DFT results

| compound | space group | method | remark | calculated band gap E$_{g}$ [eV] |
|---|---|---|---|---|
| Be$_{2}$FeF$_{6}$ | #15 | HSE | - | 4.19 |
| K$_{3}$LiNiO$_{4}$ | #15 | HSE | - | 1.48 |
| FrTlCl$_{2}$ | #166 | r2SCAN+rVV10 | - | 3.56 |
| SrCu$_{3}$Ti$_{4}$O$_{12}$ | #204 | HSE | - | 3.24 |
| CsCuPS$_{3}$ | #14 | HSE | - | 3.31 |
| CsBa(O$_{2}$)$_{2}$ | #141 | HSE | - | 0.00 |
| K$_{3}$PaTe$_{4}$ | #65 | HSE | - | 1.58 |
| HgAlF$_{5}$ | #71 | HSE | - | 4.91 |
| Ca$_{2}$Pd$_{5}$Cu$_{2}$Ag | #127 | r²SCAN | - | 0.00 |
| Ba$_{2}$AuZn$_{4}$Al$_{3}$ | #115 | r²SCAN | - | 0.00 |
| FePa$_{2}$S$_{6}$ | #14 | HSE | - | 1.27 |
| NiPt$_{3}$ | #62 | HSE | - | 0.00 |
| CeAuAl | #62 | r²SCAN | - | 0.00 |
| KMnFe$_{2}$Br$_{8}$ | #1 | HSE | - | 1.48 |
| YRh$_{7}$ | #225 | r²SCAN | - | 0.00 |
| In2WO6 | P2/c | HSE | - | 3.88 |
| GaSnF$_{4}$ | #12 | HSE | - | 4.48 |
| NaTlMgBr$_{6}$ | #163 | r2SCAN+rVV10 | - | 1.98 |
| Nd2NF3 | C2/m | r²SCAN | 4f levels left out | 3.28 |
| KNi$_{3}$(CO$_{3}$)$_{4}$ | #155 | HSE | - | 0.00 |
| K$_{3}$Cu$_{8}$Te$_{2}$S$_{4}$ | #12 | r²SCAN | - | 0.00 |
| Mn2TeS6 | C2/m | HSE | - | 0.23 |
| CsK2UF8 | I4/mmm | HSE | - | 3.41 |
| Al2Se5 | I4/m | r2SCAN+rVV10 | - | 1.92 |
| Cs$_{3}$K$_{2}$OsO$_{6}$ | #12 | HSE | - | 1.05 |
| BaAu$_{2}$SnS$_{4}$ | #23 | HSE | - | 1.51 |
| trirutile LiFe$_{2}$F$_{6}$ | #102 | HSE | - | 1.55 |
| CuSbTe2 | R-3m | HSE | - | 0.00 |
| CsCdCo2Br8 | R-3 | HSE | - | 0.18 |
| LiCaCoF$_{6}$ | #15 | HSE | - | 4.09 |
| Ba$_{6}$P$_{2}$NS | #14 | HSE | - | 0.00 |
| Sc6PS2 | C2/m | r²SCAN | - | 0.00 |